Computed values

Task: estimate the PBEsol result for a single Rh adatom on the W(211) surface.
Answer: d_min(adatom–W) at the lowest-energy adsorption site 2.47 Å, adatom height at the lowest-energy site, relative to the outermost atom of the clean surface 1.14 Å, Bader charge at the preferred adsorption site -0.66 e and adatom spin moment magnitude (Hirshfeld) at the preferred adsorption site 0.00 μ_B